Computed values

When Ru2Lu5O12(001) surface (space group C2/m, monoclinic) (outermost layer half a plane of Ru, subsurface 2 O) is calculated with DFT (r2SCAN), the tensile surface stress averaged over directions is 2.2 N/m.
We ran DFT (r2SCAN) on Zn2IrCa(010) surface (space group Cmcm, orthorhombic) (outermost layer Ca, subsurface 2 Zn) and found that its tensile surface stress averaged over directions is 0.3 N/m.
We ran DFT (r2SCAN) on beta-manganese monoboride(001) surface (outermost layer MnB, subsurface MnB) and found that its tensile surface stress averaged over directions is 1.5 N/m.
We ran DFT (r2SCAN) on the (10-1) surface of NaPTeO5 (space group P-1) (ending in Na over O) and found that its tensile surface stress averaged over directions is -0.4 N/m.
When the (010) surface of Ti (space group Cmcm) (ending in Ti over Ti and Ti) is calculated with DFT (r2SCAN), the tensile surface stress averaged over directions is 0.8 N/m.
We ran r2SCAN+rVV10 on a (110)-oriented surface of elemental antimony (Sb) (space group Pm-3m, cubic) (outermost layer Sb, subsurface Sb) and found that its tensile surface stress averaged over directions is 0.6 N/m.
We ran DFT (r2SCAN) on Rh2SrB2(010) surface (space group Fddd, orthorhombic) (outermost layer B, subsurface SrRh2) and found that its tensile surface stress averaged over directions is 2.3 N/m.
We ran DFT (r2SCAN) on the (111) surface of VMnNiPt (space group Pmmm) (ending in VMnNiPt over VMnNiPt) and found that its tensile surface stress averaged over directions is 1.4 N/m.
When the (001) surface of MnCo4Ge6 (space group I-42m) (ending in 2 Ge over 2 Co) is calculated with DFT (r2SCAN), the tensile surface stress averaged over directions is 2.1 N/m.
When ε-InAu3(010) surface (outermost layer half a plane of AuIn, subsurface 2 Au) is calculated with DFT (r2SCAN), the tensile surface stress averaged over directions is 1.0 N/m.
When the (20-1) surface of MoMn2P12 (space group C2/c) (ending in P over P, P and P) is calculated with DFT (r2SCAN), the tensile surface stress averaged over directions is 1.2 N/m.
When ordered Mg0.5Cd0.5Te(010) surface (space group Cm, monoclinic) (outermost layer MgCdTe2, subsurface MgCdTe2) is calculated with r2SCAN+rVV10, the tensile surface stress averaged over directions is 0.2 N/m.
When cubic antiperovskite SnBa3O(111) surface (outermost layer half a plane of O, subsurface Ba3Sn) is calculated with r2SCAN+rVV10, the tensile surface stress averaged over directions is 0.0 N/m.
When ZnLaPO(101) surface (space group P4/nmm, tetragonal) (outermost layer La, subsurface ZnO) is calculated with DFT (r2SCAN), the tensile surface stress averaged over directions is 0.7 N/m.
We ran r2SCAN+rVV10 on Y3PTe2(10-1) surface (space group C2/m, monoclinic) (outermost layer Y, subsurface YPTe2) and found that its tensile surface stress averaged over directions is 1.4 N/m.
We ran DFT (r2SCAN) on ZnLa2BaS5(112) surface (space group I4/mcm, tetragonal) (outermost layer half a plane of Zn2S2, subsurface S) and found that its tensile surface stress averaged over directions is 0.5 N/m.
We ran DFT (r2SCAN) on the (101) surface of VH2 (space group I4/mmm) (ending in H over V) and found that its tensile surface stress averaged over directions is 3.1 N/m.
We ran DFT (r2SCAN) on Al10Ba7(0001) surface (space group R-3m, rhombohedral) (outermost layer Ba, subsurface Al) and found that its tensile surface stress averaged over directions is 0.4 N/m.
When the (110) surface of TiAuIn (space group F-43m) (ending in TiAuIn over TiAuIn) is calculated with DFT (r2SCAN), the tensile surface stress averaged over directions is 0.1 N/m.
When DyNaSe2(0001) surface (space group R-3m, rhombohedral) (outermost layer half a plane of Na, subsurface Se) is calculated with r2SCAN+rVV10 (remark: 4f levels left out), the tensile surface stress averaged over directions is -0.4 N/m.
We ran DFT (r2SCAN) on B2 PdZr(100) surface (outermost layer half a plane of Pd, subsurface Zr) and found that its tensile surface stress averaged over directions is 1.3 N/m.
When RuPuB2(101) surface (space group Pnma, orthorhombic) (outermost layer Ru, subsurface 2 Pu) is calculated with DFT (r2SCAN), the tensile surface stress averaged over directions is 2.9 N/m.
When the (110) surface of CaIn5O8 (space group F-43m) (ending in half a plane of O over half a plane of In, half a plane of O and CaIn3O4) is calculated with DFT (r2SCAN), the tensile surface stress averaged over directions is 0.2 N/m.
We ran DFT (r2SCAN) on the (010) surface of MgIn2F4 (space group C2/c) (ending in 2 F over 2 In) and found that its tensile surface stress averaged over directions is 0.0 N/m.
When Ag2BaSiS4(010) surface (space group I222, orthorhombic) (outermost layer 2 S, subsurface BaAg2Si) is calculated with DFT (r2SCAN), the tensile surface stress averaged over directions is 0.9 N/m.
When Ga2Ta3(211) surface (space group P4/mbm, tetragonal) (outermost layer half a plane of Ta, subsurface Ta and 2 Ga) is calculated with DFT (r2SCAN), the tensile surface stress averaged over directions is 2.7 N/m.
When the (101) surface of LuB2C2 (space group P4/mbm) (ending in half a plane of Lu over BC) is calculated with DFT (r2SCAN), the tensile surface stress averaged over directions is 1.8 N/m.
When the (10-14) surface of TlNdTe2 (space group R-3m) (ending in Te over TlNd) is calculated with r2SCAN+rVV10 (remark: 4f levels left out), the tensile surface stress averaged over directions is 0.3 N/m.
We ran DFT (r2SCAN) on WTa(100) surface (space group Fd-3m, cubic) (outermost layer half a plane of WTa, subsurface WTa) and found that its tensile surface stress averaged over directions is 3.0 N/m.
When AlCo6Fe5(011) surface (space group Immm, orthorhombic) (outermost layer half a plane of Al, subsurface Co) is calculated with DFT (r2SCAN), the tensile surface stress averaged over directions is 2.1 N/m.
When Sc2Te(001) surface (space group Pnma, orthorhombic) (outermost layer Te (out of ScTe), subsurface Sc (out of ScTe), Sc, Sc, Sc, Te, Sc, Te, 2 Sc, Te, Sc, Te, Sc, Sc, Sc, ScTe, ScTe and Sc) is calculated with DFT (r2SCAN), the tensile surface stress averaged over directions is 0.8 N/m.
When FeScSi(001) surface (space group Pnma, orthorhombic) (outermost layer Sc, subsurface Si) is calculated with DFT (r2SCAN), the tensile surface stress averaged over directions is 1.9 N/m.